Computed values

crystal, space group, method, remark, formation energy [eV/atom], measured
PdAu₂Sn₄, R3̄m, optPBE-vdW, doubtful: it includes the strain energy of another functional's geometry, -0.2, -
Ni₄InSn₂Sb, I4/mmm, HSE06, -, 0.1, -
CeZnCd, P6̄2m, HSE06, doubtful: it includes the strain energy of another functional's geometry, -0.5, -
Pd₃CuO, Pm3̄m, HSE06, doubtful: it includes the strain energy of another functional's geometry, -0.1, -
Ta2MoS2Se4, P3m1, r2SCAN+rVV10, -, -0.9, -
Ta₆W₅Mo, Immm, SOGGA11, -, -0.1, -
ZrRuCoAl, F4̄3m, MACE-MPA-0 (machine-learned potential), -, -0.6, -
trizinc diantimonide, R3̄c, r²SCAN, -, 0.0, Zn3Sb2 (phase not stated): formation enthalpy = -30.5 kJ/mol (298 K)
CeNiMg₃Al, Cmcm, MACE-MPA-0 (machine-learned potential), -, -0.1, -
Mg₂Pb₂SSe₃, P3m1, HSE06, -, -0.9, -
In₃Ga₃P₂Sb₃As, P1, GGA-PBEsol, -, -0.1, -
C16H12N8Se2, P-1, SOGGA, doubtful: it includes the strain energy of another functional's geometry, 0.1, -
Hf₄AuCu₂Ga, R3̄m, SOGGA, -, -0.3, -
TlFeCl₆, R3̄, GGA-PBEsol, -, -0.7, -
CdMnTe2, R3m, r²SCAN, not the ground state, -0.6, -
Sr₂CdZnO₂Te₂, P3m1, HSE06, -, -1.7, -
CH₇Al₃O, P1̄, rVV10, -, 0.0, -
ScAuGa, P-6m2, HSE06, doubtful: it includes the strain energy of another functional's geometry, -0.8, -
Ag₃HfF₇, R3m, PET-MAD-S 1.6 (machine-learned potential), -, -2.5, -
Hf2Ti2NbN5, R-3m, PET-OMat-S (machine-learned potential), -, -1.6, -
Na₂Li₂RhO₄, C2/m, GGA-PBEsol, -, -1.5, -
GeGaPSe, P3m1, SCAN, doubtful: it includes the strain energy of another functional's geometry, -0.3, -
V₂PdAg, P4/mmm, r2SCAN+SOC, -, 0.1, -
NiPtSn₈, C222, LAK, doubtful: it includes the strain energy of another functional's geometry, 0.1, -
LiMgLa2Co2Si4, C222, PET-OMat-S (machine-learned potential), -, -0.5, -
ScRhCoSi₂, C2, GGA-PBEsol, doubtful: it relaxed to a cell whose proportions differ from the given one's by over 8%, -1.0, -
LuAlH4F2, I4/mmm, SevenNet-l3i5 (machine-learned potential), -, -1.4, -
Cu₃Ga, Fm3̄m, GGA-PBEsol, -, -0.1, -
RuCo₃Ag, R3m, GGA-PBEsol, -, 0.3, -
HfFeCo₄, F4̄3m, GGA-PBEsol, -, -0.2, -
C20H28Br2O4, P21/c, r2SCAN+D3(BJ), -, -0.3, -
PuSi₃, P4/mmm, r²SCAN, -, -0.3, -